First-principles data

We ran evGW0@PBEsol on a neutral missing Te atom (next to 6 Pb) in trigonal Pb2SrTe3 [P-3m1, trigonal] (24-atom supercell) and found that its computed widest DOS gap near the Fermi level E_F is 1.321 eV and its computed E_LUMO − E_HOMO is 1.321 eV.
We ran DSH on a neutral Hg vacancy in Cd2HgZnTe4 [Pm] (32-atom cell) and found that its computed widest DOS gap near the Fermi level E_F is 1.054 eV and its largest on-site spin moment is 0.267 μB.
We ran r²SCAN-L on monoclinic As3Be2Ge2P [C2, monoclinic] and found that its computed widest DOS gap near the Fermi level E_F is 0.915 eV and its computed E_LUMO − E_HOMO is 0.915 eV.
We ran DFT-PBEsol on Pb substituting for In (site 2 of 2) in Y3Sc2In2N7 [Imm2] (1 in 4) and found that its computed widest DOS gap near the Fermi level E_F is 0.685 eV and its computed E_LUMO − E_HOMO is 0.000 eV.
When Cl replacing Br in rhombohedral BrCsO3 [R3m, rhombohedral] (substitution level 1/9) is calculated with DFT-r2SCAN, the computed widest DOS gap near the Fermi level E_F is 4.629 eV and the computed E_LUMO − E_HOMO is 4.629 eV.
We ran DD-RSH-CAM on Ra substituting for Rb in α-RbN3 [I4/mcm] (1 in 8) and found that its computed widest DOS gap near the Fermi level E_F is 6.023 eV and its computed E_LUMO − E_HOMO is 0.000 eV.
We ran GW (G0W0@r²SCAN) on Sc replacing Ga in tetragonal Ga2Se2Te [I4_1md, tetragonal] (substitution level 1/12) and found that its computed widest DOS gap near the Fermi level E_F is 2.954 eV and its computed E_LUMO − E_HOMO is 2.954 eV.
We ran r²SCAN+rVV10 on orthorhombic CdCu2S2Se2Sn [Fmm2, orthorhombic] and found that its computed widest DOS gap near the Fermi level E_F is 0.212 eV and its computed E_LUMO − E_HOMO is 0.203 eV.
We ran DFT-HSE06 on Co replacing Li in double perovskite AlH6K2Li (substitution level 1/4) and found that its computed widest DOS gap near the Fermi level E_F is 2.064 eV, its computed E_LUMO − E_HOMO is 2.064 eV, its total spin magnetic moment of the cell is 2 μB and its largest on-site spin moment is 1.859 μB.
When a neutral B-on-As antisite in AlB2PAs2 [Imm2] (30-atom cell) is calculated with DFT-HSE06, the computed widest DOS gap near the Fermi level E_F is 0.914 eV and the computed E_LUMO − E_HOMO is 0.000 eV.
We ran DD-PBE0 on Pb replacing B in cubic BC4CuN4 [P-43m, cubic] (substitution level 1/4) and found that its computed widest DOS gap near the Fermi level E_F is 2.923 eV, its computed E_LUMO − E_HOMO is 1.884 eV, its total spin magnetic moment of the cell is 1 μB and its largest on-site spin moment is 0.801 μB.
When B replacing Al (site 2 of 4) in monoclinic Al4As8GaIn3 [Pm, monoclinic] (with 12.5% boron) is calculated with DFT-HSE06, the computed widest DOS gap near the Fermi level E_F is 1.408 eV and the computed E_LUMO − E_HOMO is 1.408 eV.
We ran DFT-HSE06 on Ca2FeSbO6 [P21/c] (remark: not the ground state) and found that its computed widest DOS gap near the Fermi level E_F is 3.256 eV, its computed E_LUMO − E_HOMO is 3.256 eV and its largest on-site spin moment is 4.194 μB.
When Co substituting for S (site 3 of 8) in AsS2 [P21] (1 in 16) is calculated with DFT-HSE06, the computed widest DOS gap near the Fermi level E_F is 1.447 eV, the computed E_LUMO − E_HOMO is 1.447 eV, the total spin magnetic moment of the cell is 1 μB and the largest on-site spin moment is 1.550 μB.
We ran DFT-HSE06 on Bi substituting for Sn in Zr3SnO8 [P-43m] (1 in 4) and found that its computed widest DOS gap near the Fermi level E_F is 2.285 eV, its computed E_LUMO − E_HOMO is 1.346 eV, its total spin magnetic moment of the cell is 1 μB and its largest on-site spin moment is 0.162 μB.
We ran r²SCAN0 on a neutral In vacancy (site 3 of 7) in In7GaPAs7 [P1] (32-atom cell) (remark: doubtful: a hybrid seldom loses a moment, so this one has probably kept a false state from its start) and found that its computed widest DOS gap near the Fermi level E_F is 0.441 eV, its computed E_LUMO − E_HOMO is 0.000 eV, its total spin magnetic moment of the cell is 0.000 μB and its largest on-site spin moment is 0.001 μB.
When Ag substituting for Hg in HgZn2Te3 [C2] (1 in 4) is calculated with DFT-HSE06, the computed widest DOS gap near the Fermi level E_F is 0.767 eV and the computed E_LUMO − E_HOMO is 0.000 eV.
When Ge substituting for Se in Ag3NO3Se [R3c] (1 in 4) is calculated with rev-vdW-DF2, the computed widest DOS gap near the Fermi level E_F is 0.526 eV and the computed E_LUMO − E_HOMO is 0.000 eV.
We ran N12-SX on Te replacing I (next to 1 Ca and 2 Cd) in monoclinic CaCdI4 [C2/m, monoclinic] (substitution level 1/24) and found that its computed widest DOS gap near the Fermi level E_F is 1.640 eV, its computed E_LUMO − E_HOMO is 1.139 eV, its total spin magnetic moment of the cell is 1 μB and its largest on-site spin moment is 0.557 μB.
We ran DFT-HSE06 on Bi replacing vanadium in orthorhombic O5TaV [Pnma, orthorhombic] (substitution level 1/4) and found that its computed widest DOS gap near the Fermi level E_F is 3.214 eV and its computed E_LUMO − E_HOMO is 3.214 eV.
When a neutral missing O atom in trigonal F2MnO6S2 [P-3, trigonal] (33-atom supercell) is calculated with DFT-r2SCAN, the computed widest DOS gap near the Fermi level E_F is 3.720 eV and the computed E_LUMO − E_HOMO is 3.720 eV.
We ran CAM-B3LYP on La2HfO5 [C2/c] and found that its computed widest DOS gap near the Fermi level E_F is 7.980 eV and its computed E_LUMO − E_HOMO is 7.980 eV.
When Cl replacing F (site 1 of 3) in monoclinic CuF5Zn [C2/c, monoclinic] (substitution level 1/20) is calculated with DFT (LDA) (remark: not the ground state), the computed widest DOS gap near the Fermi level E_F is 3.462 eV and the computed E_LUMO − E_HOMO is 0.000 eV.
When Ga replacing Mg (4-fold site) in trigonal Mg3Nb6O11 [P-3m1, trigonal] (substitution level 1/6) is calculated with DFT-HSE06, the computed widest DOS gap near the Fermi level E_F is 0.822 eV and the computed E_LUMO − E_HOMO is 0.000 eV.